Formula; System; Theory; Average bond distance between Cu and the carboxyl O of the ligand [Å]; Mean Cu–O(H2O) bond length [Å]; Number of hydrogen bonds donated to outer-sphere water molecules; Number of hydrogen bonds donated to the solute by outer-shell water molecules
[Cu(C8H4O4)(H2O)2]⁻ in aqueous solution; "T-shaped, singlet, ligand bound by 1 carboxyl O; ligand, in any protonation state: phthalate"; B3LYP-D4/C-PCM with 12 explicit outer waters; 1.911; 2.152; 3; 9